Calculated properties

Pd4AuZn5 (P4/mmm) by r²SCAN → reflectivity (450 nm) 47 %, reflectivity (550 nm) 58 %, reflectivity (633 nm) 71 %, reflectivity (650 nm) 73 %
erbium palladium sulfide (ErPd3S4) (Pm-3n) by r²SCAN → reflectivity (450 nm) 38 %, reflectivity (550 nm) 39 %, reflectivity (633 nm) 42 %, reflectivity (650 nm) 41 %
Pd-Au-Al compound Pd5AuAl (P4/mmm) by r²SCAN → reflectivity (450 nm) 52 %, reflectivity (550 nm) 56 %, reflectivity (633 nm) 59 %, reflectivity (650 nm) 60 %
HfZrSi2 (P21/m) by r²SCAN → reflectivity (450 nm) 44 %, reflectivity (550 nm) 48 %, reflectivity (633 nm) 53 %, reflectivity (650 nm) 53 %
Zr-Pt-Al compound Zr6Pt7Al16 (Fm-3m) by r²SCAN → reflectivity (450 nm) 49 %, reflectivity (550 nm) 51 %, reflectivity (633 nm) 48 %, reflectivity (650 nm) 49 %
HfCo2Ga5 (I4/mmm) by r²SCAN → reflectivity (450 nm) 47 %, reflectivity (550 nm) 50 %, reflectivity (633 nm) 50 %, reflectivity (650 nm) 50 %
zirconium nickel silicide (Zr3Ni4Si2) (P-62m) by r²SCAN → reflectivity (450 nm) 46 %, reflectivity (550 nm) 61 %, reflectivity (633 nm) 57 %, reflectivity (650 nm) 56 %
yttrium hafnium nitride (Y2HfN3) (Immm) by r²SCAN → reflectivity (450 nm) 14 %, reflectivity (550 nm) 2 %, reflectivity (633 nm) 58 %, reflectivity (650 nm) 67 %
scandium zirconium nickel germanide (Sc2ZrNi4Ge4) (Immm) by r²SCAN → reflectivity (450 nm) 46 %, reflectivity (550 nm) 51 %, reflectivity (633 nm) 49 %, reflectivity (650 nm) 49 %
MgIr2Ga2 (P4/mbm) by r²SCAN → reflectivity (450 nm) 50 %, reflectivity (550 nm) 52 %, reflectivity (633 nm) 51 %, reflectivity (650 nm) 51 %
Y-Ni-In compound YNiIn6 (P4/mmm) by r²SCAN → reflectivity (450 nm) 65 %, reflectivity (550 nm) 65 %, reflectivity (633 nm) 65 %, reflectivity (650 nm) 64 %
Y4PtIn3 (P4/mmm) by r²SCAN → reflectivity (450 nm) 55 %, reflectivity (550 nm) 52 %, reflectivity (633 nm) 52 %, reflectivity (650 nm) 51 %
Cu3GeSe2S2 (C2) by r²SCAN → reflectivity (450 nm) 22 %, reflectivity (550 nm) 24 %, reflectivity (633 nm) 25 %, reflectivity (650 nm) 24 %
La-Rh-Pd compound La3RhPd2 (Cmmm) by r²SCAN → reflectivity (450 nm) 51 %, reflectivity (550 nm) 56 %, reflectivity (633 nm) 51 %, reflectivity (650 nm) 50 %
Sr4SbAs2 (I-42d) by r2SCAN+rVV10 → reflectivity (450 nm) 38 %, reflectivity (550 nm) 25 %, reflectivity (633 nm) 18 %, reflectivity (650 nm) 17 %
Ti-Rh-Sn compound Ti3Rh12Sn (P4/mmm) by r²SCAN → reflectivity (450 nm) 68 %, reflectivity (550 nm) 64 %, reflectivity (633 nm) 66 %, reflectivity (650 nm) 66 %
Y-Mg-Zn compound Y2Mg2Zn15 (R-3m) by r²SCAN → reflectivity (450 nm) 69 %, reflectivity (550 nm) 65 %, reflectivity (633 nm) 62 %, reflectivity (650 nm) 62 %
zirconium vanadium phosphide (ZrV2P) (Cmcm) by r²SCAN → reflectivity (450 nm) 50 %, reflectivity (550 nm) 53 %, reflectivity (633 nm) 53 %, reflectivity (650 nm) 53 %
Ag-Au-Zn compound Ag6AuZn (Amm2) by r²SCAN → reflectivity (450 nm) 84 %, reflectivity (550 nm) 89 %, reflectivity (633 nm) 90 %, reflectivity (650 nm) 90 %
V-W-Cr compound V2WCr (F-43m) by r²SCAN → reflectivity (450 nm) 55 %, reflectivity (550 nm) 59 %, reflectivity (633 nm) 60 %, reflectivity (650 nm) 60 %
Ca-In-Sn compound Ca2InSn (P4/mmm) by r²SCAN → reflectivity (450 nm) 45 %, reflectivity (550 nm) 64 %, reflectivity (633 nm) 71 %, reflectivity (650 nm) 72 %
HfPdGa2 (Pnma) by r²SCAN → reflectivity (450 nm) 53 %, reflectivity (550 nm) 58 %, reflectivity (633 nm) 54 %, reflectivity (650 nm) 54 %
ScAu2Zn2 (P21/m) by r²SCAN → reflectivity (450 nm) 55 %, reflectivity (550 nm) 58 %, reflectivity (633 nm) 64 %, reflectivity (650 nm) 65 %
Tb4ZrAl15 (R-3m) by r²SCAN → reflectivity (450 nm) 58 %, reflectivity (550 nm) 57 %, reflectivity (633 nm) 56 %, reflectivity (650 nm) 56 %
rubidium mercury antimonide (RbHgSb) (P63/mmc) by r2SCAN+rVV10 → reflectivity (450 nm) 43 %, reflectivity (550 nm) 41 %, reflectivity (633 nm) 33 %, reflectivity (650 nm) 32 %
Nb4WSi3 (I4/mcm) by r²SCAN → reflectivity (450 nm) 52 %, reflectivity (550 nm) 54 %, reflectivity (633 nm) 58 %, reflectivity (650 nm) 59 %
TiW5 (Cmmm) by r²SCAN → reflectivity (450 nm) 53 %, reflectivity (550 nm) 55 %, reflectivity (633 nm) 58 %, reflectivity (650 nm) 59 %
Ca-Ag-Au compound Ca2AgAu (Amm2) by r²SCAN → reflectivity (450 nm) 59 %, reflectivity (550 nm) 56 %, reflectivity (633 nm) 59 %, reflectivity (650 nm) 59 %
Mg-In-Sn compound Mg4In4Sn5 (I4/m) by r²SCAN → reflectivity (450 nm) 85 %, reflectivity (550 nm) 85 %, reflectivity (633 nm) 85 %, reflectivity (650 nm) 85 %
yttrium indium telluride (Y3In2Te6) (C2/m) by r2SCAN+rVV10 → reflectivity (450 nm) 45 %, reflectivity (550 nm) 33 %, reflectivity (633 nm) 31 %, reflectivity (650 nm) 30 %
Sc-Pt compound ScPt (Cmcm) by r²SCAN → reflectivity (450 nm) 43 %, reflectivity (550 nm) 58 %, reflectivity (633 nm) 60 %, reflectivity (650 nm) 60 %
Mg-In compound MgIn5 (P4/mmm) by r²SCAN → reflectivity (450 nm) 90 %, reflectivity (550 nm) 90 %, reflectivity (633 nm) 90 %, reflectivity (650 nm) 90 %